Calculated properties

Ge3SiC4 (space group P-6m2, hexagonal) by r2SCAN+rVV10 -> effective mass of electrons 0.37 m0
Si2C3 (space group R3m, rhombohedral), P = 6 GPa by GFN1-xTB (tight binding) (remark: doubtful: it relaxed to a cell whose proportions differ from the given one's by over 8%) -> average DOS within approximately ±0.2 eV of the Fermi level 0.109 states/eV per atom
TiCr2AlC2 (space group P63/mmc) by PBEsol (remark: without LO-TO splitting) -> highest phonon wavenumber at q = 0 (without LO–TO splitting) 689 cm^-1
intermetallic Cu3Ag6In2 (space group C2/m, monoclinic) by AM05 (remark: doubtful: it includes the strain energy of another functional's geometry) -> heat of formation 0.05 eV per atom
MgZnSn2P4O16 (space group C2/m, monoclinic) by mBEEF (remark: doubtful: it includes the strain energy of another functional's geometry) -> heat of formation -2.38 eV per atom
anatase titania, under uniaxial strain of -0.5% in the [100] direction by r2SCAN (remark: doubtful: two programs disagree under PBEsol) -> reflectivity at 589 nm 20.24 %
ZrTiPd2Si2 (zirconium titanium palladium silicide) (space group R3m, rhombohedral), +2.4% (11-20) biaxial strain, out-of-plane dimension fixed by r2SCAN (remark: doubtful) -> effective mass of electrons 1.03 m0
intermetallic RuAl2 (space group Fddd, orthorhombic) by vdW-DF2 -> heat of formation -0.71 eV per atom